Calculated properties

Q: What does r²SCAN give for amorphous Si72Mg28 oxynitride with 40% N (remark: a learned potential made the glass)?
A: The static dielectric constant is 7.74.

Task: estimate the r²SCAN with HSE06's shift result for non-crystalline Hf0.41Al0.23Lu0.21La0.15O1.71 (remark: a learned potential made the glass).
Answer: calculated Tauc gap 5.51 eV and refractive index at 633 nm 1.971

Q: What does r²SCAN give for non-crystalline Hf0.53La0.38Zr0.09O1.81 (remark: a learned potential made the glass)?
A: The static dielectric constant is 21.7.

Task: estimate the r²SCAN result for amorphous Hf74Y15Si11 oxide (remark: a learned potential made the glass).
Answer: static dielectric constant 16.9

Task: estimate the r²SCAN result for non-crystalline Hf0.86Si0.14O2 (remark: a learned potential made the glass).
Answer: static dielectric constant 15.9

Q: What does r²SCAN+rVV10 give for amorphous Ta59Y22La19 oxide (remark: a learned potential made the glass)?
A: The density is 7.181 g/cm³, the Young's modulus is 101 GPa, the mean coordination of the cations is 6.38, the mean bond length is 2.188 Å and the formation energy is -3.38 eV/atom.

Q: What does r²SCAN with HSE06's shift give for non-crystalline Ge0.21Sb0.1Te0.09Se0.6 (remark: a learned potential made the glass; this method failed a lab check: Tauc gap, between like materials)?
A: The calculated Tauc gap is 1.57 eV.

Task: estimate the r²SCAN+rVV10 result for amorphous Ta95Hf5 oxide (remark: a learned potential made the glass).
Answer: density 7.657 g/cm³, Young's modulus 107 GPa, mean coordination of the cations 5.78, mean bond length 1.973 Å and formation energy -3.06 eV/atom

Task: estimate the r²SCAN with HSE06's shift result for non-crystalline hafnium aluminum zirconium oxynitride (Al/(Hf+Al+Zr) = 0.26, Zr/(Hf+Al+Zr) = 0.17, N/(N+O) = 0.29) (remark: a learned potential made the glass).
Answer: calculated Tauc gap 3.70 eV and refractive index at 633 nm 2.250

Task: estimate the r²SCAN result for non-crystalline Al0.73Hf0.2Y0.07O1.6 (remark: a learned potential made the glass).
Answer: static dielectric constant 12.2

Q: What does r²SCAN with HSE06's shift give for non-crystalline Ga0.21As0.47Se0.1S0.22 (remark: a learned potential made the glass; this method failed a lab check: Tauc gap, between like materials)?
A: The calculated Tauc gap is 1.07 eV.

Task: estimate the r²SCAN result for non-crystalline silicon aluminum magnesium boron oxynitride (Al/(Si+Al+Mg+B) = 0.28, Mg/(Si+Al+Mg+B) = 0.23, B/(Si+Al+Mg+B) = 0.16, N/(N+O) = 0.47) (remark: a learned potential made the glass).
Answer: static dielectric constant 8.09

Task: estimate the HSE06 result for non-crystalline Si0.18As0.27Te0.451Se0.099 (remark: a learned potential made the glass).
Answer: calculated gap without tail states 1.71 eV

Task: estimate the r²SCAN with HSE06's shift result for non-crystalline Y0.55Si0.38Al0.07O1.69 (remark: a learned potential made the glass).
Answer: calculated Tauc gap 6.09 eV and refractive index at 633 nm 1.787

Task: estimate the r²SCAN+rVV10 result for non-crystalline La0.91Zr0.09O1.54 (remark: a learned potential made the glass).
Answer: density 6.139 g/cm³, Young's modulus 80.2 GPa, mean coordination of the cations 6.30, mean bond length 2.423 Å and formation energy -3.66 eV/atom

Task: estimate the r²SCAN with HSE06's shift result for non-crystalline B0.4Na0.3Si0.3O1.35 (remark: a learned potential made the glass).
Answer: calculated Tauc gap 6.60 eV and refractive index at 633 nm 1.484

Q: What does r²SCAN with HSE06's shift give for amorphous Si74Y17Al9 oxide (remark: a learned potential made the glass)?
A: The calculated Tauc gap is 6.78 eV and the refractive index at 633 nm is 1.585.

Task: estimate the r²SCAN+rVV10 result for non-crystalline Si0.62B0.23Ge0.15O1.89 (remark: a learned potential made the glass).
Answer: density 2.427 g/cm³, Young's modulus 54.4 GPa, mean coordination of the cations 3.78, mean bond length 1.595 Å and formation energy -2.67 eV/atom

Task: estimate the r²SCAN+rVV10 result for non-crystalline Te-Ge (40 at.% Ge, balance Te) (remark: a learned potential made the glass).
Answer: density 5.505 g/cm³, Young's modulus 25.1 GPa, mean coordination 2.84, mean bond length 2.710 Å and formation energy 0.0594 eV/atom

Q: What does r²SCAN give for non-crystalline Ge0.16Te0.11Se0.73 (remark: a learned potential made the glass)?
A: The static dielectric constant is 9.79.

Q: What does r²SCAN+rVV10 give for amorphous Y66Zr34 oxynitride with 5% N (remark: a learned potential made the glass)?
A: The density is 5.276 g/cm³, the Young's modulus is 112 GPa, the mean coordination of the cations is 6.25, the mean bond length is 2.241 Å and the formation energy is -3.66 eV/atom.

Q: What does r²SCAN+rVV10 give for non-crystalline HfZrOx (Hf:Zr = 88:12) (remark: a learned potential made the glass)?
A: The density is 9.065 g/cm³, the Young's modulus is 151 GPa, the mean coordination of the cations is 6.45, the mean bond length is 2.112 Å and the formation energy is -3.72 eV/atom.

Task: estimate the r²SCAN result for non-crystalline Ta0.4Nb0.3Ti0.23Si0.07O2.35 (remark: a learned potential made the glass).
Answer: static dielectric constant 22.7

Task: estimate the r²SCAN result for non-crystalline Ti0.56Nb0.36Hf0.08O2.18 (remark: a learned potential made the glass).
Answer: static dielectric constant 25.3